When Sr3Li2GeSe2 (#164) is calculated with r²SCAN, the bulk modulus is 38 GPa.
When Ti10O19 (#12) is calculated with r²SCAN, the bulk modulus is 190 GPa.
We ran r2SCAN+rVV10 on Mg2Sb4SiI8 (#156) and found that its bulk modulus is 15 GPa.
We ran r2SCAN+rVV10 on GdAgHg22Cd8S32 (P-42m) and found that its bulk modulus is 61 GPa.
When strontia (#14) is calculated with r²SCAN, the bulk modulus is 79 GPa. As measured, SrO (rocksalt, Fm-3m) has a bulk modulus of 88 GPa (adiabatic).
When Zr3ON3 (#217) is calculated with r²SCAN, the bulk modulus is 146 GPa.
When MoB2O6 (#57) is calculated with r2SCAN+U+rVV10, the bulk modulus is 41 GPa.
We ran r2SCAN+rVV10 on GeSiSe4 (#82) and found that its bulk modulus is 25 GPa.
When AgNb2O6 (I222) is calculated with r²SCAN, the bulk modulus is 151 GPa.
When FeSi15H14 (#1) is calculated with r²SCAN, the bulk modulus is 62 GPa.
We ran PBEsol on Ba2La5As2Se3S2 (I4/mmm) and found that its bulk modulus is 65 GPa.
We ran r²SCAN on Pt3B (Cm) and found that its bulk modulus is 242 GPa.
We ran r²SCAN on Co4Ge3As (#146) and found that its bulk modulus is 131 GPa.
We ran r²SCAN on Mn15Ge5C4 (#83) and found that its bulk modulus is 93 GPa.
We ran r²SCAN on Nb2TiB6 (#191) and found that its bulk modulus is 286 GPa.
We ran r2SCAN+D3 on pyrite-type RhSe2 (Pa-3) and found that its bulk modulus is 130 GPa.